FrPtTl [C2/m, #12] / r²SCAN / cell volume per atom 35 Å^3/atom